Calculated properties

| Crystal | System | Theory | Remark | log10 of the net rate per site in s⁻¹ at 150 °C, ignoring competing reactions | log10 of the net rate per site in s⁻¹ at 250 °C, ignoring competing reactions | log10 of the net rate per site in s⁻¹ at 350 °C, ignoring competing reactions |
|---|---|---|---|---|---|---|
| a-SiO2 with a surface OH coverage of 4.1 per nm² | reaction [C7H17NO2Si]H* + Hf(NMe2)4 → [C7H17NO2Si]Hf(NMe2)3* + HNMe2 (Hf(NMe2)4 = tetrakis(dimethylamido)hafnium) at a full inhibitor layer of (3-aminopropyl)triethoxysilane (bound by APTES + H* → SiC7H18NO2* + C2H6O; 1.4 per nm²), 1.45 nm² slab cell, gas phase at 10 Pa | transition-state theory on ωB97M-V//r2SCAN+rVV10 | not checked against measurements; a higher saddle may lie on the way; one patch of a glass that a learned potential made; the slab has a lower form; with estimated vibrations | 0.4 | -0.2 | -0.6 |